First-principles data

Within HSE03+SOC, the (001) surface of CsAuTe in Pmma (14.5 Å film) is found to have a calculated band-gap energy of 1.62 eV. the (11-20) Ga2 Pd2 Y1 Zn1 surface in P-3m1, trigonal (film 4.3 angstroms in thickness) was studied in r2SCAN, where its work function φ equals 4.41 eV. Within r2SCAN, a neutral strontium antisite on the magnesium site in Mg2 N1 Sr6 in Fm-3m, cubic (cell size N_atoms = 36) is found to have an average nearest-neighbor outward relaxation at the defect site of 0.144 Å and a largest displacement magnitude among host-lattice atoms of 0.144 Å. Within r2SCAN, a neutral missing titanium atom (13-fold site) in Sb2 Ti6 V1 in P-62m, hexagonal (cell size N_atoms = 27) is found to have an average nearest-neighbor outward relaxation at the defect site of -0.022 Å and a largest displacement magnitude among host-lattice atoms of 0.250 Å. the (010) Fe1 La2 Ru1 Si4 surface in Amm2, orthorhombic (film 6.3 angstroms in thickness) was studied in HSE06, where its density of states within about 0.2 eV of the Fermi energy equals 0.382 states/eV per atom, its spin polarization around the Fermi energy equals 3.25 % and its maximum site-projected spin moment equals 2.758 Bohr magnetons. Ti substituting for V (site 3 of 4) in V2Nb2C3Si in P3m1 (8.33% Ti) was studied in r2SCAN+SOC, where its density of states within about 0.4 eV of the Fermi energy equals 0.508 states/eV per atom. Within r2SCAN, Hg substituting for Au (site 1 of 4) in Mg2Au9Zn in P4/mmm (1 in 18) is found to have a substitution energy E_sub of 0.52 eV. Within SevenNet-l3i5 (machine-learned potential), Al8 Co1 Pt2 Rh3 in Cm, monoclinic is found to have a mean atomic volume of 14.7 Å3/atom.